Computed values

formula, symmetry, system, method, remark, result
clean Mo(110), -, "reaction FC6H4NH2 → C6H5FN* + H* (by N-H scission), 1.12 nm² cell, gas at 10 Pa", transition-state theory on rev-vdW-DF2//r2SCAN+rVV10, this method missed its lab check on sticking probabilities, "lg(r_net / s⁻¹) per site, competing pathways excluded, T = 150 °C 4.3; lg(r_net / s⁻¹) per site, competing pathways excluded, T = 250 °C 4.3; lg(r_net / s⁻¹) per site, competing pathways excluded, T = 350 °C 4.3; lg(r_net / s⁻¹) per site, competing pathways excluded, T = 450 °C 4.3"
amorphous HfO2 with 6.7×10¹⁴ OH/cm², -, "tris(dimethylamino)(methyl)silane adsorbed, 1.19 nm² cell", optB88-vdW//r2SCAN+rVV10, not checked against measurements; one patch of a glass that a learned potential made, E_ads of the molecule (negative = bound) -1.35 eV
"Ta(NMe2)5 adsorbed on hydroxylated rutile SnO2(110), with 4.7 terminal OH and 4.7 bridging OH per nm²", -, "coverage 0.78 per nm², intact", r2SCAN+rVV10, "the gap nearly closes, so it's sensitive to the cell and method", shortest adsorbate-surface Ta(ads)···O(surf) contact (non-bonded) 3.69 Å; largest change in Ta-N bond length on adsorption 0.020 Å
the aqueous half-reaction [Cu(C2H3N)(H2O)4]²⁺ + e⁻ ⇌ [Cu(C2H3N)(H2O)3]⁺ + H2O, -, "ligand, in any protonation state: acetonitrile", PBE0-D3(BJ)/SMD//B3LYP-D4 with 12 explicit outer waters, the method's mean absolute error on like measurements is 0.19 V, standard reduction potential vs. SHE 0.52 V
Ga dangling bond back-bonded to three As atoms near the Al2O3/In0.5Ga0.5As(110) interface, -, "1.1 Å into the In0.5Ga0.5As from interface 1, the upper (110) face of In0.5Ga0.5As against Al2O3, Fermi level at the VBM of In0.5Ga0.5As, against H2 molecules", HISS, one site in one model; not checked against measurements, "E^f (q = +1), H-passivated site as reference -0.39 eV; E^f (q = 0), H-passivated site as reference 0.79 eV"
F interstitial in a stack of monoclinic HfO2(001) between two Ti3AlC(001) electrodes, -, "4.1 Å inside the electrode from interface 1, 7.5×10¹³ per cm²", DFT (PBEsol), one site in one model; not checked against measurements, "defect formation energy for electrons exchanged with the electrode Fermi level, with respect to F2 molecules -2.33 eV"
a-Al2O3 with OH coverage of 7.2 nm⁻², -, "Cl atom (bonded to Si; accepting 2 H bonds from O) of intact adsorbed SiH3Cl, coverage 0.90 per nm²", PBEsol ΔSCF on r2SCAN+rVV10 geometries, "its lab check passed, but had no case like this; one small patch, and a learned potential made the glass; the surface is metastable, as it has a lower form; a bond of the surface opens", "Cl 2p3/2 core-level binding energy (CLBE, from the surface's pre-adsorption vacuum level, aligned to one measured peak) 203.44 eV"
polar o-phase (Pca21) Hf0.75Zr0.25O2 containing uncompensated O vacancies at a site concentration of 1.56%, -, "stress-free, one quasi-random Hf24Zr8O63 cell, uniform polarization reversal with the polar and spacer layers swapping roles", HSE06 on r2SCAN+rVV10 geometries, "not checked against measurements; may be too low, as this method's own top may lie elsewhere; another path to the same state is lower", "transition-state energy for polarization switching, relative to the initial polar state 62.1 meV per formula unit"
am-InGaZnO4, -, "Zn atom (bonded to 4 O at 1.91 to 2.02 Å), defect-free, quenched sample 3", HSE06 on r2SCAN geometries, such values missed their lab check; a learned potential made the glass, ⁶⁷Zn quadrupolar coupling constant C_Q 13.9 MHz
transition state of the gas-phase oxidative addition Mo(CH2CHCH2)Cp(CO) + Si2H6 → Mo(CH2CHCH2)(SiH3)2Cp(CO), -, "singlet path, step 2 of 2", ωB97X-D3(BJ), -, imaginary frequency ν‡ (absolute value) 149 cm^-1; C–Si distance for the extra bond between the two reactants 2.75 Å; C–Si Mayer BO (additional inter-reactant bond) 0.13; Hirshfeld partial charge summed over the first reactant's atoms 0.31 e
Ru (ruthenium), "P6_3/mmc, hexagonal", "interstitial oxygen (O_i), under 1 bar of O2, if no compound forms", RPBE on rescaled r2SCAN geometries, the same calculation in r2SCAN missed its lab check on heats of solution, "log₁₀ ceq (dissolved O atoms per host atom, T = 100 °C) -26.5; log₁₀ ceq (dissolved O atoms per host atom, T = 400 °C) -16.8; log₁₀ ceq (dissolved O atoms per host atom, T = 800 °C) -12.3"
gaseous bis(acetylacetonato)palladium (Pd(acac)2), -, "C atom (bonded to 3 H and C; one of 4 alike), isolated molecule", RPBE ΔSCF on r2SCAN+rVV10 geometries, "its lab check passed, but lacked some of these elements", "EB(C 1s) (E_vac = 0, calibrated to one experimental line) 290.47 eV; XPS chemical shift of C 1s vs. C bonded to 4 H in CH4(g) -0.37 eV"
(101) surface of α-cristobalite SiO2 with a single-silanol density of 4.9 nm⁻², -, "surface O atom (bonded to H and Si, and to Hf of the adsorbate; 0.1 Å above the adsorbate-free surface's top heavy atom) beside the adsorbed product of the step O-Hf(NEtMe)2(OH)* + H2O → O-Hf(NEtMe)(OH)2* + HNEtMe (earlier: Hf(NEtMe)4 binds at O-H and loses NEtMe as HNEtMe, then H2O replaces the grafted group's NEtMe with OH, releasing HNEtMe), coverage 0.61 per nm²", r2SCAN ΔSCF on r2SCAN+rVV10 geometries, "its lab check passed, but had no case like this; the product may have lower forms", "O 1s core-level binding energy (CLBE, from the surface's pre-adsorption vacuum level, aligned to one measured peak) 539.48 eV; O 1s binding energy shift relative to the substrate peak 1.51 eV; initial-state component of the O 1s binding energy shift with respect to the substrate line 1.23 eV; core-hole screening contribution to the O 1s BE shift relative to the substrate signal 0.28 eV"
Ru at the symmetric Σ11 (113)[1-10] tilt GB in face-centered cubic Rh, -, "substituting for Rh, 2.78 solute atoms per nm²", LAK + Landauer transport, the same calculation in r2SCAN missed its lab check on pure metals' clean boundaries; the solute hardly binds there; the solute's site lies off the boundary plane; may not be converged, increase in resistance-area product over the clean boundary 0.030 fΩ m²; AR 0.216 fΩ m²; average reflection probability R 34.0 %; Landauer conductance per unit area 1.572 ×10¹⁵ S/m²
KIn4, "I4/mmm, tetragonal", r2SCAN structure, DFT (PBEsol), -, average Fermi velocity 9.58 ×10⁵ m/s
hexagonal tungsten carbide, -, -, r2SCAN meta-GGA, not checked against measurements, "product of bulk resistivity and electron mean free path for current along a, with constant mean free path 26.7 ×10⁻¹⁶ Ω m²; (ρ₀λ)_c, constant mean free path 31.3 ×10⁻¹⁶ Ω m²; direction-averaged ρ₀λ product (constant mean free path approximation) 28.1 ×10⁻¹⁶ Ω m²"